EV93 run on Pb2SnSTeSe [Cmcm] finished: electron band mass = 0.23 m0
DFT-PBEsol run on SrBa2S3 [Immm] finished: direction-averaged hole mass mh (harmonic mean) = 0.543 m0, polycrystalline shear modulus in the Voigt-Reuss-Hill approximation = 28.02 GPa, E_Hill = 70.41 GPa, polycrystalline Poisson's ratio ν (Hill average) = 0.256, longitudinal sound speed in the polycrystalline material = 4.500 km/s
hybrid DFT (HSE06) run on CaRbSb, (100)-oriented film, approximately 11 Å thick, with Mg on the outermost Ca sites finished: E_vac − E_VBM = 4.1 eV
MS2 run on Ga6Zn2Fe [P-62m] finished: N(E) within ~0.4 eV of EF = 0.529 states/eV per atom
B1WC run on layered antiperovskite Li7O2Br3 finished: computed maximum gap around the Fermi energy = 5.748 eV, computed electronic gap between occupied and empty levels = 5.748 eV
HSE12 run on La5AgIn4 [P4/mmm], (110) surface, 10.4 Å film finished: vacuum work function = 2.9 eV
PET-OMat-S (machine-learned potential) run on ReWSe2S2, freestanding sheet finished: E_form = -0.5 eV/atom
DFT (r2SCAN) run on Rh2Mo [Cmcm] finished: lattice parameter a = 2.742 angstrom, b = 14.21 angstrom, unit-cell edge length c = 4.364 angstrom
r2SCAN+D3(BJ) run on gamma-GaSe, Co(Se) center (site 2 of 2), site fraction 1/14 finished: net spin magnetization integrated over the cell = 1 μB, maximum atom-resolved spin moment = 1.558 μB
DFT (r2SCAN) run on La5PSb4 [I4/mmm], (001) surface, 15.9 Å film finished: mean nearest-neighbor separation = 3.149 angstrom, film thickness (nucleus to nucleus) = 12.85 angstrom, shortest interatomic contact = 3.047 angstrom
DFT (r2SCAN) run on Cr5Sc [C2/m] finished: lattice parameter a = 9.431 angstrom, b = 2.902 angstrom, unit-cell edge length c = 5.880 angstrom, density = 6.648 g cm⁻³, mean nearest-neighbor separation = 2.451 angstrom, interaxial angle β in the conventional cell = 108.8 °
DFT (r2SCAN) run on MnHgO3 [R-3], Mn(i)⁰ center, cell size N_atoms = 30 finished: largest atomic shift in the host crystal = 0.299 angstrom
DFT (r2SCAN) run on Al2CoTi [R-3m], (11-20) facet, 5.5 Å thick finished: total magnetic moment per atom = 0.5 Bohr magnetons per atom
PET-OMat-S+D3(BJ) (machine-learned potential) run on Ga3In5Se5S3 [P3m1] finished: E_form = -0.5 eV/atom
DFT (r2SCAN) run on Pd3S4 [Fd-3m], Pd(i)⁰ center, cell size N_atoms = 56 finished: largest atomic shift in the host crystal = 0.368 angstrom
DFT (LDA) run on CaBa3 [P-6m2], (11-20) facet, 8.4 Å thick (remark: doubtful: a label or description may not fit the structure that was computed) finished: vacuum work function = 2.5 eV
DFT-PBEsol run on TiZrPb2O6 [Cm], H(O) center (next to 2 Zr), site fraction 1/18 finished: computed maximum gap around the Fermi energy = 2.474 eV, computed electronic gap between occupied and empty levels = 0.000 eV
DFT (r2SCAN) run on AuMgSr2 [P4/mmm] (remark: doubtful) finished: mean carrier speed at the Fermi energy = 4.263 10⁵ m/s
PBEsol+D3(BJ) run on Cd5Se2Te3 [Imm2], (1 0 0) facet, 4.5 Å thick (remark: doubtful: it includes the strain energy of another functional's geometry) finished: surface energy per unit area = 0.5 J m-2
r2SCAN-L run on 2H-NbSe2 [P6_3/mmc] (remark: doubtful: the average over energy may be far from the value at the Fermi level itself, and can even change the other way) finished: N(E) within ~0.4 eV of EF = 0.749 states/eV per atom
HISS+SOC run on ZnLaSi [I-4m2], (1 0 0) facet, 4.2 Å thick finished: computed band gap = 0.3 eV
DFT (LDA) run on HfMgSb [P4/nmm] finished: mean atomic volume = 22 Å^3/atom
DFT (r2SCAN) run on RbTe [Pbam], neutral Te interstitial, 32-atom cell, Te-rich finished: E_f = 0.8 eV
DFT-PBEsol run on RhTi5Sb2 [I4/mcm], (1 0 1) facet, 4.6 Å thick finished: vacuum work function = 4.3 eV
MS0 run on MnSc2S4 [Fd-3m] (remark: not the ground state) finished: computed maximum gap around the Fermi energy = 1.198 eV, computed electronic gap between occupied and empty levels = 1.198 eV
DFT-PBEsol run on Ni2DyGe2 [I4/mmm] finished: total magnetic moment per atom = 1.0 Bohr magnetons per atom
DFT (LDA) run on Al2Nb2Ti3 [R-3m], Nb(Ti)⁰ center (next to 6 Al, 2 Nb and 6 Ti), 28-atom supercell, elemental reference states (remark: doubtful: it includes the strain energy of another functional's geometry) finished: E_f = 0.2 eV
hybrid DFT (HSE06) run on SnY6P2S3 [P-1], S(P)⁰ center, cell size N_atoms = 36 finished: N(E) within ~0.4 eV of EF = 0.274 states/eV per atom
r2SCAN+D3(BJ) run on Zr2HfSSe3Te2 [Cm] finished: mean Hf–neighbor distance (6 nearest neighbors) = 2.648 angstrom, mean Zr–neighbor distance (6 nearest neighbors) = 2.773 angstrom
B1WC run on Mg3CdSn2O8 [Imm2], neutral Cd-on-Sn antisite, 28-atom cell (remark: doubtful: the moment doesn't fit the electron count, so bands are partly filled on this k-mesh) finished: computed maximum gap around the Fermi energy = 1.999 eV, computed electronic gap between occupied and empty levels = 0.000 eV, net spin magnetization integrated over the cell = 1.501 μB, maximum atom-resolved spin moment = 0.247 μB
MS-B86bl run on ZnAu2Sc2Mg3 [P-4m2], Ni(Zn) center, site fraction 1/4 (remark: doubtful: it includes the strain energy of another functional's geometry) finished: substitutional energy = 0.3 eV
hybrid DFT (HSE06) run on Hf2PtNiSi2 [R3m], (11-20) surface, 8.3 Å film finished: E_vac − E_CBM = 3.7 eV